Simulation summary

LiFeRhO4 (Imma)
functional: r²SCAN+U
calculated band gap: 0.00 eV